Task: estimate the HSE06 result for Mn2IrRh2PtAl2 (I-4).
Answer: magnetization M 1.18 Bohr magnetons per atom

Q: What does r2SCAN give for Ti4RhCo3 (P4/mmm) (on the lattice of Sc4RhCo3)?
A: The magnetization M is 0.43 Bohr magnetons per atom.

Task: estimate the r2SCAN result for a sheet of CrAsS4 (on the lattice of CrPS4).
Answer: magnetization M 0.50 Bohr magnetons per atom

Task: estimate the LDA result for Hf2TiVO8 (Pmm2, #25).
Answer: magnetization M 0.08 Bohr magnetons per atom